Formula & Symmetry & Method & Result \\
\hline
ScRuCo2C & No. 123 & hybrid DFT (HSE06) & N(E) within ~0.4 eV of EF 0.295 states/eV per atom; DOS spin polarization near EF 25.86 %; largest local magnetic moment (spin contribution) 1.708 Bohr magnetons \\
SnGe3Te4 & No. 156 & vdW-DF3-opt2 & N(E) within ~0.4 eV of EF 0.146 states/eV per atom; mixing energy relative to GeTe and SnTe in the P3m1 structure 6.337 meV per atom \\
Sr2AgAuCu2Si4 & No. 21 & vdW-DF-cx & N(E) within ~0.4 eV of EF 0.322 states/eV per atom; mixing energy relative to SrAuCuSi2 and SrAgCuSi2 in the I-4m2 structure -0.705 meV per atom \\
Mg2CaBN3 & No. 194 & DFT (PBEsol) & N(E) within ~0.4 eV of EF 0.205 states/eV per atom \\